{"compound": "amorphous GaZnO_x (Ga/Zn = 1/5)", "system": "Zn atom (neighbours O at 1.88, 1.96, 2.09 and 2.15 Å; nearest metal Zn at 2.66 Å; 4.24 Å from the defect) at interstitial H (charge 0; as H on metal; nearest metals Zn at 1.7 Å, Zn at 1.8 Å, Zn at 2.4 Å, Zn at 2.7 Å and Zn at 3.4 Å)", "method": "HSE06 on r2SCAN geometries", "remark": "a learned potential made the glass; the structure isn't a minimum in HSE06; the isotropic part lacks core polarization; this form is never the stable one in HSE06", "isotropic ⁶⁷Zn hyperfine coupling [MHz]": -5.9, "principal ⁶⁷Zn hyperfine value (smallest in size) [MHz]": -3.7, "principal ⁶⁷Zn hyperfine value (middle in size) [MHz]": -6.7, "principal ⁶⁷Zn hyperfine value (largest in size) [MHz]": -7.4}
{"compound": "β-trisilicon tetranitride", "system": "vacancy on the N sublattice, N site with Si coordination number 3 and average bond distance 1.74 Å, supercell moment 0 μB for charge -1, 1 μB for charge -2, metastable atomic arrangement for charge -2", "method": "DD-r2SCAN", "remark": "such values missed their lab check", "relaxation energy (charge -1, from the geometry of charge -2) [eV]": 0.94, "Huang Rhys factor (charge -1, from the geometry of charge -2)": 14, "effective phonon energy (charge -1, along the -1/-2 configuration coordinate) [meV]": 60, "relaxation energy (charge -2, from the geometry of charge -1) [eV]": 0.84, "Huang Rhys factor (charge -2, from the geometry of charge -1)": 13, "effective phonon energy (charge -2, along the -1/-2 configuration coordinate) [meV]": 57}
{"compound": "amorphous In-Ga-Zn oxide (In:Ga:Zn = 4:2:3)", "system": "O atom (bonded to 1 Ga and 2 Zn; 3.41 Å from the defect) at an O vacancy holding two H (charge +2; as one H on metal and a hydroxyl; the missing O was bonded to 3 In; nearest metals In at 2.1 Å, In at 2.5 Å, Zn at 2.8 Å, In at 2.9 Å and Zn at 3.4 Å)", "method": "r2SCAN meta-GGA", "remark": "not checked against measurements; a learned potential made the glass; without the cell's charged background, about 0.2 eV higher per unit of positive charge; with the core hole its sign may differ", "initial-state O 1s binding-energy shift (relative to its element's mean in the defect-free film) [eV]": -0.33, "initial-state O 1s binding-energy shift (relative to the same atom without the defect) [eV]": -0.05}
{"compound": "amorphous In-Ga-Zn oxide (In:Ga:Zn = 3:2:1)", "system": "H atom (neighbours In at 1.77 Å (which has 4 O), Zn at 1.93 Å (4 O); nearest O at 2.43 and 2.78 Å) at an O vacancy holding one H (charge +1; as H on metal; the missing O was bonded to 2 In and 1 Zn; nearest metals In at 1.9 Å, Zn at 2.3 Å, In at 2.6 Å, Ga at 2.9 Å and Ga at 3.3 Å)", "method": "LAK on r2SCAN geometries", "remark": "such values missed their lab check, which had only other elements; a learned potential made the glass; includes a lasting rearrangement of the glass", "quadrupole coupling C_Q of ²H [MHz]": 0.072, "field-gradient asymmetry η": 0.11}
{"compound": "Re(0001) + 3.8 F nm⁻² (terrace)", "system": "etch step *ReF3 + *F → ReF4(g) (the Re is an adatom, and takes F from the terrace), cell area 1.05 nm²", "method": "r2SCAN+rVV10", "remark": "not checked against measurements; a structure isn't fully relaxed; the path was followed in a higher electronic state", "activation barrier (from an intermediate) [eV]": 0.81, "reverse barrier (from the adsorbed products) [eV]": 0.49}
{"compound": "isolated neutral B–Au diatomic system", "system": "screened-to-unscreened ratio of the internuclear potential, for the lowest state found", "method": "scalar-relativistic r2SCAN", "remark": "not checked against measurements", "screening function (0.2 Å apart)": 0.220, "screening function (0.25 Å apart)": 0.170, "screening function (0.3 Å apart)": 0.134, "screening function (0.35 Å apart)": 0.106, "screening function (0.4 Å apart)": 0.0844, "screening function (0.45 Å apart)": 0.0680}
{"compound": "amorphous GaZnO_x (Ga/Zn = 5/1)", "system": "O atom (bonded to 3 Ga and 1 Zn; 2.61 Å from the defect) at an O vacancy (charge +2; the missing O was bonded to 2 Ga and 2 Zn; nearest metals Ga at 2.2 Å, Ga at 2.4 Å, Zn at 2.5 Å, Zn at 2.7 Å and Ga at 3.0 Å)", "method": "LAK on r2SCAN geometries", "remark": "such values missed their lab check; a learned potential made the glass; includes a lasting rearrangement of the glass; the sign means little, as η is near 1", "quadrupole coupling C_Q of ¹⁷O [MHz]": 4.34}
{"compound": "quartz (silicon(IV) oxide)", "space_group": "P3_221", "system": "complex formed by a substitutional Al impurity at the Si site and a vacancy on the O sublattice, charge 0, spin 1/2, about C1 symmetry, nucleus: O with 2 Si at 1.60 to 1.62 Å, 1.6 Å from the atom with the most spin, the lower in isotropic coupling's size of 2 such", "method": "HSE06 hybrid DFT", "remark": "this charge is never the stable one", "net p spin on the atom (in its PAW sphere) [electrons]": 0.054}